{"formula": "amorphous InGaZnO4 of low density (4.75 g/cm³)", "case": "O atom (bonded to 2 In, 1 Ga and 1 Zn; 2.50 Å from the defect) at an O vacancy (charge +2; the missing O was bonded to 1 In, 1 Ga and 2 Zn; nearest metals Zn at 2.0 Å, Ga at 2.1 Å, Zn at 2.1 Å, In at 2.9 Å and Zn at 3.1 Å)", "xc": "r2SCAN", "remark": "not checked against measurements; a learned potential made the glass; without the cell's charged background, about 0.2 eV higher per unit of positive charge; with the core hole its sign may differ", "initial-state chemical shift of the O 1s binding energy from its mean in the defect-free film [eV]": 1.01, "initial-state O 1s core-level shift (CLS) from the same atom's binding energy in the pristine structure [eV]": 0.44}